Computed values

Within rMS-RPBEl, the orthorhombic WP (010) surface (4.8-Å-thick slab) is found to have a DOS near E$_F$ (about ±0.2 eV) of 0.527 states/eV per atom.
Within PBEsol, a slab model of the (10$\bar{1}$1) surface of Nb2 Ni6 Ta5 (~8 Å thick, indexed on the ordered crystal's axes) is found to have a DOS near E$_F$ (about ±0.2 eV) of 1.094 states/eV per atom.
Within r²SCAN, the Ag2 Sc1 Zn1 (110) surface [Cmcm, orthorhombic] (10.2-Å-thick slab) is found to have a DOS near E$_F$ (about ±0.2 eV) of 0.449 states/eV per atom.
RuCuAl3 [I4mm] was studied in PBEsol, where its DOS near E$_F$ (about ±0.2 eV) equals 0.284 states/eV per atom, its polycrystalline shear modulus in the Voigt-Reuss-Hill approximation equals 81.15 GPa, its E$_{VRH}$ equals 207.1 GPa, its elastic modulus C$_{11}$ equals 226.3 GPa, its elastic modulus C$_{12}$ equals 125.1 GPa and its elastic modulus C$_{13}$ equals 107.5 GPa.
the Al1 Cu1 Pt1 (110) surface [F$\bar{4}$3m, cubic] (4.1-Å-thick slab) was studied in vdW-DF3-opt1, where its DOS near E$_F$ (about ±0.2 eV) equals 0.389 states/eV per atom.
Within EV93, a slab model of the (11$\bar{2}$0) surface of Au1 Cu2 La1 (slab thickness of about 9 Å, indexed in the ordered cell, Au atoms nearest the surface replaced with Zn) (remark: doubtful) is found to have a DOS near E$_F$ (about ±0.2 eV) of 0.779 states/eV per atom.
Within r²SCAN, the (100) surface of Ti5IrGa2 [I4/mmm] (4.5 Å film) is found to have a DOS near E$_F$ (about ±0.2 eV) of 1.177 states/eV per atom.
An ultrathin sheet of S3 Ta1 Te1 W1 [Cm, monoclinic] (2 ML) was studied in rVV10, where its DOS near E$_F$ (about ±0.2 eV) equals 0.575 states/eV per atom.
Within r²SCAN, the Al1 Ni5 Pt6 (100) surface [C2/m, monoclinic] (19.4-Å-thick slab) is found to have a DOS near E$_F$ (about ±0.2 eV) of 0.831 states/eV per atom, a spin polarization near the Fermi level of -55.59 % and a largest atomic spin magnetic moment of 0.984 μB.
Within r²SCAN, the In1 Pd2 Ti1 (10$\bar{1}$0) surface [P6$_3$/mmc, hexagonal] (3.8-Å-thick slab) is found to have a DOS near E$_F$ (about ±0.2 eV) of 1.278 states/eV per atom.
Within PBEsol, the (010) surface of Ti3Ir2NiIn2Al [Amm2] (12.6 Å film) is found to have a DOS near E$_F$ (about ±0.2 eV) of 0.792 states/eV per atom.
Ba1 La2 O2 [I4/mmm, tetragonal] was studied in PBEsol, where its DOS near E$_F$ (about ±0.2 eV) equals 1.088 states/eV per atom.
Within LDA, the Ag3 Au2 Pd2 (110) surface [C2/m, monoclinic] (11.0-Å-thick slab) is found to have a DOS near E$_F$ (about ±0.2 eV) of 0.336 states/eV per atom.
the Al1 Cr1 Cu1 (110) surface [P4/nmm, tetragonal] (8.3-Å-thick slab) was studied in HSE06, where its DOS near E$_F$ (about ±0.2 eV) equals 0.351 states/eV per atom.
As2 Cu2 Y1 [P$\bar{3}$m1, trigonal] was studied in HSE06, where its DOS near E$_F$ (about ±0.2 eV) equals 0.358 states/eV per atom.
the As1 Cu2 S1 Se2 (010) surface [Cmc2$_1$, orthorhombic] (3.7-Å-thick slab) was studied in HSE06 (remark: doubtful), where its DOS near E$_F$ (about ±0.2 eV) equals 0.357 states/eV per atom.